Simulation summary

At the r²SCAN level, InGa₆As₅Bi₂ (Imm2) (+1.5% (001) biaxial strain) shows a density of states within about 0.4 eV of the Fermi level of 0.058 states/eV per atom, an energy relative to the unstrained cell of 3.159 meV/atom and a mean in-plane stress, positive in tension of 1.338 GPa.
According to TM, SrNiIn (Pnma) has a density of states within about 0.4 eV of the Fermi level of 0.669 states/eV per atom.
At the WC level, Ni₃Cd (I4/mmm) (nonmagnetic calculation) shows a density of states within about 0.4 eV of the Fermi level of 1.548 states/eV per atom.
At the PBEsol level, MnFe₂Si (P4₂/mmc) shows a density of states within about 0.4 eV of the Fermi level of 0.898 states/eV per atom, a spin polarisation near the Fermi level of 74.08 %, a largest spin moment on one atom of 2.492 μB and an energy relative to the Fm-3m order of 86.04 meV/atom.
At the GAM level, LaCo₂P (Cmmm) (ferromagnetic) shows a density of states within about 0.4 eV of the Fermi level of 0.933 states/eV per atom, a spin polarisation near the Fermi level of -41.94 % and a largest spin moment on one atom of 1.059 μB.
At the LAK level, HfWSi₂C₄ (P3m1) (ordering with P3m1 symmetry, 10% of pairs unlike) shows a density of states within about 0.4 eV of the Fermi level of 0.243 states/eV per atom.
At the rSCAN level, HfCuSi (Pnma) shows a density of states within about 0.4 eV of the Fermi level of 0.391 states/eV per atom.
At the r2SCAN+SOC level, Nb₃WTi₂C₆ (P3̄m1) shows a density of states within about 0.4 eV of the Fermi level of 0.342 states/eV per atom.
At the rSCAN level, Y₂HfScZn₁₂ (P6̄m2) shows a density of states within about 0.4 eV of the Fermi level of 0.417 states/eV per atom.
At the vdW-DF level, ordered Sr₀.₂₅Ca₀.₇₅HfSb₂ (R3̄m) (under 2 GPa) shows a density of states within about 0.4 eV of the Fermi level of 0.232 states/eV per atom.
At the TM level, Pt₂PdFe₉ (P4/mmm) (-1.5% uniaxial strain parallel to [001]) shows a density of states within about 0.4 eV of the Fermi level of 1.010 states/eV per atom, a spin polarisation near the Fermi level of -55.25 % and a largest spin moment on one atom of 2.708 μB.
According to LDA, Sn2Ta2Se7Te (Pm) has a density of states within about 0.4 eV of the Fermi level of 0.426 states/eV per atom.